DFT results

- tetragonal Co₂Pt₃Ni₂ (I4mm): BLYP (remark: doubtful: it includes the strain energy of another functional's geometry) formation energy 0.0 eV per atom
- Ni2Cu (P2/m): PBEsol formation energy 0.0 eV per atom
- monoclinic CsBe₂I₅ (C2): PET-OMat-S (machine-learned potential) formation energy -1.0 eV per atom
- tetragonal Ba₃NaMg₄ (P4/mmm): PET-MAD-S 1.6 (machine-learned potential) formation energy 0.0 eV per atom
- tetragonal Hf₄Pd₄TlInSb₂ (I4̄): SCAN+rVV10 (remark: doubtful: it includes the strain energy of another functional's geometry) formation energy -0.8 eV per atom
- trigonal Mn₂Al₂Si (P3̄m1): LDA (remark: doubtful: it includes the strain energy of another functional's geometry) formation energy -0.2 eV per atom
- η-Cu₂In: PBEsol formation energy 0.1 eV per atom; vs measured: formation enthalpy -24 kJ/mol (η)
- CsKH2Br4 (I422): OFR2 formation energy -1.2 eV per atom